Computed values

| compound | space group | system | functional | remark | result | measured |
|---|---|---|---|---|---|---|
| Fe2CoNi | #123 | +0.5% (001) biaxial strain | DFT (PBEsol) | - | magnetization M 1.63 μB per atom | - |
| alpha-sodium cobalt oxide | - | - | SevenNet-0 (machine-learned potential) | - | V/N 9.6 Å³ per atom | - |
| HfWSi2 | Pmmm | at 3 GPa | DFT-LDA | - | density of states N(E) averaged over approximately E_F ± 0.2 eV 0.510 states/eV per atom; average band velocity magnitude at E_F 5.553 10⁵ m/s | - |
| cubic aluminum phosphide | - | +1.5% (001) biaxial strain | HSE06 hybrid DFT | - | theoretical minimum direct band gap 3.802 eV | unstrained AlP (zincblende, F-43m): smallest direct gap = 3.62 eV (300 K, excitonic gap, photoluminescence) |
| AuLiTe4 | P2/c | - | PET-MAD-S 1.6 (machine-learned potential) | - | V/N 29.9 Å³ per atom | - |
| lithium aluminum oxide (LiAlO2) | #141 | - | HSE06@PBE | - | theoretical minimum direct band gap 8.205 eV | - |
| Na2MgSe2 | #72 | - | PBE0 | - | theoretical band gap 3.80 eV | - |
| ordered CdS0.5Te0.5 | #186 | P3m1-type order, 50% pairs of dissimilar atoms | r2SCAN meta-GGA | - | E − E(P3m1 order, 25% unlike pairs) 5.072 meV atom⁻¹ | - |
| ordered W0.5Mo0.5O3 | - | ultrathin sheet, isotropic in-plane strain of +0.75% | r2SCAN meta-GGA | doubtful | electron affinity (EA) 7.97 eV | - |
| Th2PdAu3 | #187 | - | MACE-MPA-0 (machine-learned potential) | - | formation energy -0.73 eV atom⁻¹ | - |
| orthorhombic barium bromide | #62 | pressure: 2 GPa | HSE06@PBE | - | theoretical minimum direct band gap 5.162 eV | - |
| hcp rhenium | #194 | -0.75% (0001) biaxial strain | DFT (PBEsol) | - | lowest optical phonon frequency at Γ (imaginary shown as negative) 85.56 cm⁻¹ | - |